{"formula": "potassium lithium telluride (KLiTe)", "sg": "#129", "case": "under 4 GPa pressure", "xc": "vdW-DF-C09", "electron effective mass m* [m0]": 0.37}
{"formula": "B2AsN", "sg": "P-4m2", "xc": "GFN1-xTB (tight binding)", "electron effective mass m* [m0]": 0.43}
{"formula": "lithium antimonide (Li3Sb)", "sg": "#225", "case": "shear strain of +1.8% between the [001] and [110] directions", "xc": "PBEsol", "remark": "doubtful: differences from other cells or methods may come from unequal k-meshes, smearings or other settings", "electron effective mass m* [m0]": 0.36}
{"formula": "ordered BaSe0.25S0.75", "sg": "#221", "xc": "PBE+D3(BJ)", "electron effective mass m* [m0]": 0.39}